| compound | space group | system | theory | remark | work function [eV] |
|---|---|---|---|---|---|
| TaPdTe2 | P21/c | sheet, 2 layers | vdW-DF3-opt2 | - | 4.58 |
| Ag1 Pd6 Zn2(001) slab | Fmmm | slab thickness = 12.0 Å | SOGGA | - | 4.96 |
| SrRh2SiGe | P4/nmm | (110) surface, 8.5 Å film | HSE06 | - | 3.70 |
| Cr3Fe3GeAs2 | P-62m | (10-10) surface, 20.4 Å film | PBEsol | - | 4.27 |
| Ge3 Mo1 Si3 W2(110) slab | I4mm | slab thickness = 4.6 Å | r²SCAN | doubtful | 4.62 |
| Cu2 In1 Sc2(100) slab | P4/mbm | slab thickness = 14.3 Å | LDA | - | 3.64 |
| Ag1 Mg6 Rh1(100) slab | I4/mmm | slab thickness = 11.4 Å | r²SCAN+SOC | - | 3.98 |
| Pb6 Se5 Te1(010) slab | C2/m | slab thickness = 6.5 Å | GAM | - | 4.18 |
| ZnGaBi | F-43m | (110) surface, 4.6 Å film | HISS+SOC | doubtful | 4.16 |
| Ga1 Mg1 Pd1(010) slab | Pnma | slab thickness = 4.2 Å | r²SCAN+SOC | - | 4.10 |
| Au1 Cu1 Ni2(110) slab | P4mm | slab thickness = 5.7 Å | BEEF-vdW | - | 5.16 |
| Co2NiCu2 | R-3m | (10-11) surface, 4.3 Å film | vdW-DF2 | - | 4.49 |
| Ba2 Ga2 Pd1 | - | (001) slab, ~11 Å thick, indexed on the ordered crystal's axes, outermost Ga replaced by Cd | MVS | doubtful: the run may have ended in a false, metastable or unconverged electronic or spin state | 2.67 |
| Ge1 Mg1 Sr1(100) slab | Pnma | slab thickness = 7.8 Å | PBEsol | - | 3.41 |
| RhPd5 | Cmmm | (010) surface, 11.6 Å film | optB88-vdW | - | 5.12 |
| Hf4 N4 Ta1(101) slab | I4/m | slab thickness = 11.4 Å | N12 | - | 3.05 |
| Mo3 V4(0001) slab | R-3m | slab thickness = 18.6 Å | PBEsol | - | 3.90 |
| Cl6 K2 Tc1 | - | (111) slab, thickness of about 11 Å, with substitution of the outermost K by Rb | LDA | - | 5.26 |
| As1 Pd1 Rh1(10-10) slab | P-62m | slab thickness = 16.7 Å | mBEEF | - | 4.67 |
| LaAu3As2 | P-1 | (100) surface, 8.4 Å film | HSE06 | - | 3.67 |
| Pt2PdGe4 | R-3m | (11-20) surface, 9.9 Å film | HSE06 | - | 4.72 |
| Al4 Co5 Fe1(110) slab | P4/mmm | slab thickness = 8.0 Å | r²SCAN | doubtful | 4.89 |
| Cs2 F6 Hg1(110) slab | Fm-3m | slab thickness = 12.8 Å | r²SCAN+SOC | - | 7.44 |
| N3 Ti4(100) slab | I4/mmm | slab thickness = 6.3 Å | PBEsol | - | 3.01 |
| Pt1 S6 Sn1 Ta1 | - | two-dimensional crystal | rev-vdW-DF2 | doubtful | 5.30 |
| Mo1 Si1 Ta1 | - | (010) slab, t_film ≈ 12 Å, surface ∥ parent {100}_tet, V replacing the outermost Ta | PBEsol | - | 3.98 |
| Sb4 Te3(11-20) slab | R-3m | slab thickness = 10.8 Å | BEEF-vdW | - | 4.77 |
| In2 Nb5(100) slab | C2/m | slab thickness = 9.9 Å | r²SCAN+SOC | - | 3.70 |
| Au1 Mg3 Pd2 Sc3(10-10) slab | P-62m | slab thickness = 18.7 Å | r²SCAN+SOC | - | 3.42 |
| Ir1 La3(100) slab | Pnma | slab thickness = 7.3 Å | r²SCAN | - | 2.82 |
| Ir8Rh | - | (100) film, about 8 Å thick ({110} on the underlying cubic axes) | PBEsol | - | 5.05 |
| Hf4TiN5 | I4/m | (110) surface, 14.9 Å film | r²SCAN | - | 2.74 |